Computed values

missing O atom near the interface of amorphous SiO$_2$ with amorphous InGaZnO$_4$, atomistic model 2, layer: amorphous InGaZnO$_4$, distance from interface 2: 2.1 Å, bonded atoms: 1 Ga + 2 In + 1 Zn by HISS (remark: one site in one model; one charge is only metastable; not converged with the cell's size; a charge may be bound only by the small cell; a lower structure may be missing; the same calculation in HSE06 missed its lab check) => defect level (+2/+1) above E$_V$ of a-InGaZnO$_4$ 5.13 eV
an O vacancy with added N near the interface of amorphous Al2O3 on amorphous InGaZnO4, 1.2 Å into the amorphous Al2O3 from interface 1 by HSE06 (remark: one site in one model; the glass itself may hold the carrier; this method missed its lab check) => defect level (0/-1) above E$_V$ of a-InGaZnO$_4$ 2.25 eV